Computed values

Task: estimate the r²SCAN+rVV10 result for C₂H₈CaO₆P₂ (C2/c).
Answer: in-plane electron mass 0.57 m_e, electron effective mass for density of states calculations 0.58 m_e, N_c at 300 K 1.1e+19 cm^-3, energy of the next conduction band above the lowest one 1.02 eV, m_h* 5.1 m_e and effective hole mass in the layer plane 3.4 m_e

Q: What does r²SCAN+rVV10 give for ScBiCl₆ (C2)?
A: The in-plane electron mass is 22 m_e, the electron effective mass for density of states calculations is 22 m_e, the N_c at 300 K is 2.6e+21 cm^-3, the energy of the next conduction band above the lowest one is 0.00 eV, the m_h* is 2.9 m_e and the effective hole mass in the layer plane is 2.7 m_e.